the Σ3 (111) symmetric tilt grain boundary about the [1-10] axis in CsCl-type NiAl, with Cl substituting for Ni (areal solute density 1.76 atoms/nm²) was studied in r²SCAN, where its nearest-neighbour Cl–Ni spacing (minimum) equals 2.10 Å, its nearest-neighbour Cl–Al spacing (minimum) equals 2.36 Å, its Bader charge of the Cl solute equals -1.04 e and its grain boundary expansion relative to the clean boundary, measured along the boundary normal equals 0.19 Å.
Within r2SCAN+rVV10 with PBEsol's Born charges and ε∞, rutile TiO2 with 1 Sr for Ti and 2 Ta for Ti in 8 formula units (lowest arrangement found, stress-free, space group Cm, the ideal rutile cell's axes a ≤ b, single domain at 0 K and fixed strain) (remark: this method missed its lab check; the cell is polar, so this may be a frozen ferroelectric's response; undoped rutile TiO2 comes out much too soft) is found to have a smallest eigenvalue of the static dielectric tensor of 15.1, an intermediate principal static dielectric constant of 40.8 and a static relative permittivity εr (maximum principal value) of 60.7.